* wurtzite AlAs: r²SCAN+rVV10 crystal density 3.72 g cm⁻³, formation energy with respect to competing phases 6 meV atom⁻¹, atomization energy per atom 4.00 eV per atom [experiment: AlAs (F-43m): cohesive energy = 3.78 eV per atom (bulk 3D crystal); AlAs (phase not stated): density = 3760 kg/m³ (4 K)]
* Cd2GeSiP4 (I-4, tetragonal): DFT-r2SCAN crystal density 4.27 g cm⁻³, formation energy with respect to competing phases 0 meV atom⁻¹, atomization energy per atom 3.26 eV per atom
* (H3O)2(N2O4)(NO3)2 (P-1, triclinic): r²SCAN+rVV10 crystal density 1.87 g cm⁻³, formation energy with respect to competing phases 12 meV atom⁻¹, atomization energy per atom 3.65 eV per atom
* Ta3Pd6Hg2 (Pmmn, orthorhombic): r²SCAN+rVV10 crystal density 14.34 g cm⁻³, formation energy with respect to competing phases 31 meV atom⁻¹, atomization energy per atom 5.18 eV per atom, total DOS at the Fermi energy 0.51 per eV per atom
* LiLaPd6B (F-43m, cubic): DFT-r2SCAN crystal density 9.34 g cm⁻³, formation energy with respect to competing phases -34 meV atom⁻¹, atomization energy per atom 4.65 eV per atom, total DOS at the Fermi energy 0.18 per eV per atom
* FeB (R-3m, rhombohedral): DFT-r2SCAN crystal density 6.22 g cm⁻³, formation energy with respect to competing phases 205 meV atom⁻¹, atomization energy per atom 5.49 eV per atom, total DOS at the Fermi energy 0.38 per eV per atom [experiment: FeB (orthorhombic, Pnma): density = 6.73 g/cm³ (theoretical density)]
* BiCu23GaAs7S32 (Cm): r²SCANh crystal density 4.63 g cm⁻³
* W22N23 (Cmmm, orthorhombic): DFT-r2SCAN crystal density 14.02 g cm⁻³, formation energy with respect to competing phases 38 meV atom⁻¹, atomization energy per atom 6.80 eV per atom, total DOS at the Fermi energy 0.26 per eV per atom